formula  symmetry  functional  computed minimum direct energy gap [eV]
rhombohedral Ca2SbBr  R-3m  HSE06  1.54